{"compound": "moissanite-6H (SiC)", "system": "starting from the P63mc structure", "method": "PBE+D3(BJ)", "remark": "doubtful: it includes the strain energy of another functional's geometry", "energy relative to the Pmma phase [meV/atom]": -793.7}
{"compound": "SiSn", "space_group": "P63mc", "method": "DFT-PBEsol", "energy relative to the Pmma phase [meV/atom]": -171.6}
{"compound": "zinc-blende Si₀.₅Ge₀.₅", "method": "PET-OMAD-S (machine-learned potential)", "energy relative to the Pmma phase [meV/atom]": 1.41}